ordered Ga0.5Al0.5BN2 (No. 156) / MACE-MPA-0 (machine-learned potential) / compression modulus 246 GPa
β-Al2TiO5 / GW (G0W0@r2SCAN) / theoretical widest band gap in the vicinity of the Fermi level 5.661 eV / theoretical HOMO-LUMO gap 5.661 eV
MoReS2Te2 (No. 44), Te(S)^{0} (next to 2 Mo and 1 Re), 24-atom cell, chemical potentials of the pure elements / LAK (remark: doubtful: it includes the strain energy of another functional's geometry) / formation energy 1.57 eV
BaPt2Ga2 (P4/nmm), neutral Ga vacancy (5-fold site), 30-atom cell, from the pure elements / BEEF-vdW (remark: doubtful: it includes the strain energy of another functional's geometry) / formation energy 1.26 eV
Zr2NbVN4 (P1) / r²SCAN / density ρ 7.149 g/cm3 / average nearest-neighbour interatomic distance 2.130 Å / average distance d_avg from Zr to the 6 nearest atoms 2.229 Å
beta-cristobalite SiO2 (I-42d) / mBJ / optical transition energy (median) 17.50 eV
HSbS2 (No. 2), V(S)^{0} (next to 1 Sb), 32-atom cell, chemical potentials of the pure elements / rVV10 / formation energy 1.28 eV
W2ReMoS6Se2, nanosheet / N12 / density of states within about 0.4 eV of the Fermi energy 0.331 states/eV per atom / E_mix (reference: WMoS3Se and WReS3Se sheets of the same type) 3.481 meV atom⁻¹
4H-SiC (P63mc), neutral Co interstitial, 72-atom cell / N12 / total spin moment per cell 1 μB / largest on-site spin moment 0.592 μB
Ge2Si3C5, sheet / r2SCAN+SOC / density of states within about 0.4 eV of the Fermi energy 0.106 states/eV per atom
NiCu6 (No. 12) / MEAM (force field) (remark: without LO-TO splitting) / highest Γ-point phonon frequency 247 1/cm
FePd6In (P4/mmm), Zn substituting for In, 1 in 4 / r²SCAN / substitutional energy 0.60 eV
VMnFeAl (No. 216) / PBEsol / lattice parameter a 5.686 Å
Li2TiF6 (No. 162) / PBEsol / E_form -3.26 eV atom⁻¹
(101)-oriented CoNi4Si10 surface (No. 87), 9.1 Å thin film / r²SCAN / density of states within about 0.2 eV of the Fermi energy 0.336 states/eV per atom
(0001)-oriented Nb4W3 surface (No. 166), 6.5 Å thin film / r²SCAN / average nearest-neighbour interatomic distance 2.644 Å / separation of the film's two opposite outermost atomic planes 5.014 Å / shortest interatomic distance 2.507 Å